Calculated properties

According to r2SCAN meta-GGA, a random alloy of Zn0.25Mg0.75TiO3 in R-3 has an enthalpy of mixing of -0.7 meV/atom, a symmetric Margules parameter W of -0.020 eV per shared site, a crystallographic density D_x of 4.23 g/cm^3 and a volume in excess of the Vegard's law prediction of 0.0 %.
According to HSE06 hybrid DFT, Lu on Hf's site next to Sc on Hf's site in monoclinic HfO2 in P21/c (remark: shallow levels aren't counted) has a most negative stable charge state of -2 e.